1. manganese aluminum silicide (Mn4Al13Si4) [I-4m2], Cu-for-Mn substitution, substituted fraction x = 1/8: PBEsol substitutional energy 1.77 eV
2. mercury thallium sulfide (HgTl4S2) [P-1], I-for-S substitution, substituted fraction x = 1/10: r2SCAN+rVV10+SOC (remark: doubtful: it includes the strain energy of another functional's geometry) substitutional energy -0.11 eV
3. BeCN2 [I-42d], B-for-Be substitution, substituted fraction x = 1/12: HSE06 (remark: doubtful: it includes the strain energy of another functional's geometry) substitutional energy 4.12 eV
4. Al3TbB4O12 [R32], Cl-for-O substitution (site 1 of 3), substituted fraction x = 1/24: mBEEF (remark: doubtful: it includes the strain energy of another functional's geometry) substitutional energy 6.22 eV